Q: What does hybrid DFT (HSE06) give for the (C(Si) + N(C)) complex in 4H-SiC [P63mc, no. 186] (4H polytype, charge 0, spin 1/2, on the hexagonal site of C and the quasi-cubic site of Si, about Cs symmetry, nucleus: Si with 4 C at 1.88 to 1.94 Å, 3.05 Å from the atom with the most spin, mean of 2 alike) (remark: the isotropic part lacks core polarization)?
A: The smallest-magnitude principal value of the ²⁹Si hyperfine tensor is -17.5 MHz, the intermediate-magnitude principal value of the ²⁹Si hyperfine tensor is -18.3 MHz and the ²⁹Si A-tensor eigenvalue of greatest magnitude is -23.8 MHz.

Q: What does hybrid DFT (HSE06) give for the point defect Ir(i) in β-Si3N4 (charge 0, spin 1/2, about C1 symmetry, nucleus: Si with 4 N at 1.74 to 1.82 Å and 1 Ir at 2.34 Å, 2.34 Å from the atom with the most spin) (remark: the isotropic part lacks core polarization)?
A: The smallest-magnitude principal value of the ²⁹Si hyperfine tensor is 11.0 MHz, the intermediate-magnitude principal value of the ²⁹Si hyperfine tensor is 12.4 MHz and the ²⁹Si A-tensor eigenvalue of greatest magnitude is 13.1 MHz.